vdW-DF-cx predicts that CuNiAl (#156) has a DOS near E_F (about ±0.2 eV) of 0.695 states/eV per atom. LDA gives TiPtSe2Te2 (#156) a DOS near E_F (about ±0.2 eV) of 0.392 states/eV per atom. LDA (VWN) gives GeBi2Sb2Se7 (#164) a theoretical bandgap energy of 0.15 eV. OFR2 gives Pb3Ge7 (#119) (remark: doubtful: it includes the strain energy of another functional's geometry) a ΔH_f of 0.17 eV/atom. RS-DDH predicts that 4H-GeC (#186) (-4.5% uniaxial strain along [0001], other dimensions held) has a theoretical bandgap energy of 2.65 eV. LDA predicts that B27-TiB (+4.5% uniaxial strain along [100]) has a DOS near E_F (about ±0.2 eV) of 0.526 states/eV per atom. MN15 gives CaTa2O6 (P4/mmm) a theoretical bandgap energy of 5.29 eV. As measured, CaTa2O6 (phase not stated) has a band gap of 4.0 eV. r2SCAN gives In8AlGaP6As4 (#5) a ΔH_f of -0.40 eV/atom. HSEsol gives Pb3HgSTe3 (#160) a theoretical direct band gap of 0.927 eV. r2SCAN predicts that Sr2La2NiW2O12 (#166) (at 5 GPa) has an atomic volume of 12.2 Å³ per atom. MACE-MPA-0 (machine-learned potential) gives ordered In0.4Ga0.6As (#44) a ΔH_f of -0.29 eV/atom. SevenNet-l3i5 (machine-learned potential) predicts that Ti3SnC (Pm-3m) has a softest optical mode frequency at q = 0 (negative if unstable) of 150.7 cm⁻¹. r2SCAN predicts that Ru2TaVO8 (#44) (-1.2% biaxial strain in the (010) plane) has a DOS near E_F (about ±0.4 eV) of 0.418 states/eV per atom, an energy difference ΔE with respect to the unstrained lattice of 5.821 meV per atom and a mean biaxial stress (tension positive) of -7.669 GPa. PBEsol gives CrPt9Cu2 (#123) a length of lattice vector a of 3.846 angstrom, a c-axis lattice parameter of 11.54 angstrom, a ρ of 18.83 g cm⁻³ and a nearest-neighbor distance averaged over all atoms of 2.710 angstrom. HSE06 predicts that MnB4 (#71) has a ΔH_f of 0.01 eV/atom. HSE06 gives Sc5Hf3N8 (#166) an atomic volume of 11.4 Å³ per atom. PET-MAD-S 1.6+D3(BJ) (machine-learned potential) gives laitakarite (Bi4Se3) (+2.4% uniaxial strain along [11-20], other dimensions held) an energy difference ΔE with respect to the unstrained lattice of 3.529 meV per atom and a uniaxial stress (+ tensile, − compressive) of 1.488 GPa. RS-DDH predicts that Al5P2As3 (I-4m2) has a median photon energy hν for optical transitions of 5.532 eV. PBEsol predicts that Ag3AuIn8 (#87) has an energy relative to the P422 ordering of 0.954 meV per atom. HSE06 gives Hg4Zn3Te7 (#160) (R3m order with 14% unlike pairs) a theoretical direct band gap of 0.424 eV. HSE06 gives Ni7Pt2 (#189) (remark: doubtful: the cell isn't fully relaxed) a total magnetic moment per atom of 0.79 Bohr magnetons per atom. PBEsol+SOC predicts that Mn2GeIn (P4/mmm) has a DOS near E_F (about ±0.2 eV) of 0.607 states/eV per atom, a maximum site-projected spin moment of 1.934 Bohr magnetons and a maximum absolute site-resolved orbital moment m_orb of 0.024 Bohr magnetons. LDA gives Mg2Zr4CN (#164) a DOS near E_F (about ±0.2 eV) of 0.772 states/eV per atom. PBEsol predicts that LiNb3O8 (#14) (remark: doubtful: two programs disagree under PBEsol) has an average electron effective mass of 2.16 m_e.